First-principles data

According to DD-PBE0 on HSE06 geometries, the hafnium–lithium complex (HfAl–LiAl) in 2H-AlN (charge +1, spin 1, about Cs symmetry, nucleus: Al with 4 N at 1.87 to 1.91 Å, 1.91 Å from the atom with the most spin, mean of 2 alike) has a ²⁷Al C_Q of 6.46 MHz and an integrated spin magnetization in the atom's Voronoi volume of 0.001 electrons.
At the DD-PBE0 on HSE06 geometries level, Hf on Al's site next to a vacancy of O in alpha-Al2O3 (space group R-3c) (charge -2, spin 1/2, about C1 symmetry, nucleus: Al with 3 O at 1.78 to 1.88 Å, 2.57 Å from the atom with the most spin) shows a ²⁷Al C_Q of -15.3 MHz and an integrated spin magnetization in the atom's Voronoi volume of 0.052 electrons.